Calculated properties

* Sc$_{2}$TiZnN (P4/mmm), point defect H$_{\mathrm{i}}^{×}$, periodic cell with 30 atoms: HISS N(E) within ~0.4 eV of E$_{F}$ 0.343 states/eV per atom
* CsRu$_{2}$As$_{2}$ (I4/mmm), point defect Ru$_{\mathrm{i}}^{×}$, 25-atom host supercell, chemical potentials taken from the elemental phases: DFT-r2SCAN ΔE$_{f}$ 3.14 eV
* Ag3Al5 (P4/mmm): EAM (force field) (remark: without LO-TO splitting) highest-frequency Γ mode without LO–TO splitting 281 cm^-1
* FePd2Zn (P4/mmm): DFT-PBEsol (remark: without LO-TO splitting) highest-frequency Γ mode without LO–TO splitting 249 cm^-1
* ZrHf$_{2}$S (Cmcm): r²SCAN+SOC enthalpy of formation -0.85 eV atom⁻¹
* C15 NbCr2 (Fd-3m), Cd substituting for Cr, 1 in 16: OFR2 energy of substitution 1.80 eV
* ZnSe (zinc monoselenide) (Pmmn), (100)-oriented surface, 6.0-Å-thick slab: DFT-PBEsol surface energy σ 0.39 J/m^2 [expt.: ZnSe (F-43m): surface energy 0.6 J/m² ((110) face, fracture energy, fracture experiments)]
* MgMn$_{2}$Cl$_{6}$ (C2/m), free-standing 2D crystal, number of layers: 1: r²SCAN+rVV10 (remark: not the ground state) largest local spin magnetic moment μ$_{spin}$ 4.568 μB
* AlSiP (P3m1), In substituting for Al (next to 3 P and 1 Si), 1 in 18: DFT-HSE06 energy of substitution 0.76 eV
* Nb$_{2}$Ru$_{6}$B (Fm$\bar{3}$m), point defect Ti$_{\mathrm{Nb}}$, 1 of 8 replaced: DFT-PBEsol energy of substitution -0.10 eV
* MgPd6Ga8 (R-3): DFT-r2SCAN volume per atom 16.3 Å³/atom
* MgCd$_{4}$S$_{3}$Te$_{2}$ (I$\bar{4}$m2), point defect Vac$_{\mathrm{S}}^{×}$ (site 1 of 2), periodic cell with 30 atoms: DFT-r2SCAN average outward breathing displacement of the defect's nearest neighbours -0.387 Å, max. displacement of host atoms 0.640 Å
* CrP$_{2}$ (chromium diphosphide), (100) thin film, t ≈ 7 Å, outermost Cr atoms replaced with Mo: DFT-r2SCAN N(E) within ~0.2 eV of E$_{F}$ 0.479 states/eV per atom
* Rh$_{2}$Pt (I4/mmm), (001)-oriented surface, 11.5-Å-thick slab: rev-vdW-DF2 N(E) within ~0.2 eV of E$_{F}$ 1.825 states/eV per atom
* RbAgO$_{2}$ (C2/c), (100)-oriented surface, 6.5-Å-thick slab: vdW-DF-C09 (remark: doubtful: it includes the strain energy of another functional's geometry) surface energy σ 0.41 J/m^2
* Ra$_{2}$TeH$_{2}$, (101) thin film, thickness t ≈ 8 Å (ordered-cell indices), I substitution at the outermost H sites: DFT-PBEsol conduction band minimum below the vacuum level 2.03 eV